When orthorhombic VCr3Al5 intermetallic (space group Imm2) is calculated with PET-OMat-S (machine-learned potential), the Debye temperature (elastic) is 484.4 K.

We ran r2SCAN on Zr incorporated on the Ca sublattice (Zr_Ca) (next to 6 Au and 2 Pd) in monoclinic Ca6PdAu5 intermetallic (space group C2/m) (1/18 substitution) and found that its density of states within about 0.4 eV of the Fermi energy is 0.556 states/eV per atom.

When cubic PuPt5 intermetallic (space group F-43m) is calculated with PBEsol (remark: not the ground state), the unit-cell edge length a is 7.415 Å.

We ran PBEsol+U on the trigonal uranium bismuth oxide UBi2O6(11-20) surface (space group P-3m1) (film thickness 5.8 Å) and found that its γ_surf is 0.5 J m⁻².

We ran PBEsol on the rhombohedral ordered In0.6Al0.4P0.2Sb0.8(11-20) surface (space group R3m) (film thickness 6.6 Å) and found that its electron affinity (EA) is 4.7 eV.

We ran r2SCAN on neutral B at an interstitial site (B_i) in tetragonal manganese iron nitride MnFe3N4 (space group I-42m) (32-atom simulation cell) and found that its density of states within about 0.4 eV of the Fermi energy is 0.563 states/eV per atom.

We ran r2SCAN on trigonal ZrCuSn intermetallic (space group P31m) and found that its density of states within about 0.4 eV of the Fermi energy is 0.426 states/eV per atom.

We ran HISS on the rhombohedral ordered Ga0.4Al0.6(10-11) surface (space group R-3m) (film thickness 7.5 Å) and found that its calculated band gap is 0.0 eV.

We ran r2SCAN on Ga substituting for Zn in ZnAl2Se4 (space group P-42m) (1 in 8) and found that its unit-cell edge length a is 5.453 Å, its unit-cell parameter c is 5.684 Å, its mean dopant–neighbour distance over the 4 closest atoms is 2.598 Å and its volume change per atom is 0.933 %.

We ran EV93 on W incorporated on the Fe sublattice (W_Fe) in rhombohedral lithium lanthanum iron oxide LiLa2FeO6 (space group R-3) (1/4 substitution) (remark: not the ground state) and found that its total spin moment ms of the cell is 7.991 μB and its maximum spin magnetic moment on a single atom is 2.190 μB.

We ran vdW-DF2 on the Cu3Ti-type Cu3Sn(001) surface (film thickness 14.3 Å) and found that its work function Φ is 4.7 eV.

When a (001) slab of tetragonal CoNi2Al2 intermetallic (space group I4/mmm) (film thickness 14.4 Å) is calculated with PBEsol, the density of states within about 0.2 eV of the Fermi energy is 0.607 states/eV per atom.

We ran PBEsol+D3 on Sr2Ca2Mg2P2BiSb (space group Cm) (remark: doubtful: it includes the strain energy of another functional's geometry) and found that its formation energy is -1.0 eV/atom.

When a (101) slab of tetragonal Rh3Ni4 intermetallic (space group I4/mmm) (film thickness 7.8 Å) is calculated with r2SCAN+rVV10, the calculated band gap is 0.0 eV.

We ran EV93 on tetragonal sodium gallium telluride NaGaTe2 (space group I-42d) and found that its calculated max. energy gap near EF is 1.927 eV and its calculated ε(lowest unoccupied) − ε(highest occupied) is 1.927 eV.

We ran PBEsol on Rb4K4Ag4AsP3 (space group Cm) and found that its volume per atom is 29 Å3/atom.

When the orthorhombic Zr3SiN(100) surface (space group Cmcm) (film thickness 6.9 Å) is calculated with HSEsol, the density of states within about 0.2 eV of the Fermi energy is 0.585 states/eV per atom.

We ran r2SCAN on the tetragonal yttrium copper arsenide YCuAs2(100) surface (space group I4/mmm) (film thickness 5.8 Å) and found that its mean nearest-neighbor separation is 2.579 Å, its film thickness measured between the outermost atomic centers is 4.845 Å and its min. internuclear distance is 2.341 Å.

When Sc2SbBi (space group Pbcm) is calculated with HSE06, the density of states within about 0.4 eV of the Fermi energy is 0.175 states/eV per atom.

When the (111) surface of Y6Al2C (space group Fm-3m) (16.6 Å film) is calculated with PBEsol, the density of states within about 0.2 eV of the Fermi energy is 0.707 states/eV per atom.

We ran r2SCAN on the (110) surface of Y2PdGa (space group P4/mmm) (9.9 Å film) and found that its mean nearest-neighbor separation is 2.929 Å, its film thickness measured between the outermost atomic centers is 7.665 Å and its min. internuclear distance is 2.802 Å.

We ran r2SCAN on the rhombohedral titanium molybdenum carbide TiMoC(11-20) surface (space group R3m) (film thickness 4.5 Å) and found that its work function Φ is 3.5 eV.

We ran HSE06 on a neutral Te interstitial in Zn5SSe2Te2 (space group Cm) (30-atom cell) and found that its calculated max. energy gap near EF is 2.091 eV and its calculated ε(lowest unoccupied) − ε(highest occupied) is 2.091 eV.

When a neutral C-on-Si antisite defect (C_Si) (site 2 of 4) in monoclinic ordered Sn0.125Si0.875C (space group C2) (48-atom simulation cell) is calculated with HISS+SOC, the calculated max. energy gap near EF is 2.834 eV and the calculated ε(lowest unoccupied) − ε(highest occupied) is 2.834 eV.